Computed values

[HSEsol] zinc-blende HfC (F-43m): calculated band gap = 0.9 eV
[GGA-PBEsol] cubic CeZrNi4 (#216), uniaxial strain ∥ [111]: +3%, transverse dimensions constant: calculated band gap = 0.0 eV
[GGA-PBE] orthorhombic ordered Hf0.25Zr0.75O2 (#38), pressurized to 10 GPa: volume = 11 Å³/atom
[SCAN] tetragonal V2ZnAl (#123), using the Mn2ZnAl cell parameters: density of states within about 0.2 eV of the Fermi level = 0.596 states/eV per atom, mean Fermi velocity = 3.491 10⁵ m/s